r2SCAN meta-GGA gives F_O in low-density a-InGaZnO4 (5.24 g/cm³) (on a fourfold-coordinated O site with Zn (1.99, 2.00 Å) and In (2.05, 2.16 Å) neighbors in the defect-free host) (remark: a learned potential made the glass; not checked against measurements; one site in one model; in a larger cell the conduction band may take its electrons; the ion has left its site, so it's more like an interstitial near a neutral vacancy) a transition level (-/+) below Ec of -0.43 eV.